Compound, System, Functional, Result
exchange reaction SiHCl3(g) + Al(CH3)3(g) → SiHCl2CH3(g) + Al(CH3)2Cl(g), -, ωB97X-D3(BJ), length of the newly formed Si–C bond in the first product 1.85 Å; Mayer bond order of the new Si-C bond in the first product 1.15; q_Hirshfeld(Si) in product 1 0.36 e; Al–Cl internuclear separation for the new bond in the second-listed product 2.11 Å; Mayer bond order of the new Al-Cl bond in the second product 1.14; Hirshfeld charge on Al in the second product 0.58 e
gaseous SiMe3(StBu)⁺, "doublet, cation of: (tert-butanethiolato)trimethylsilane", ωB97X-D3(BJ), central atom–ligand distance d(Si–C) 1.851 Å; Si–S distance 2.276 Å; smallest ∠(C–Si–C) 114 deg; max. bond angle C-Si-C 116 deg; narrowest C–Si–S angle 98 deg; ∠(C–Si–S)_max 109 deg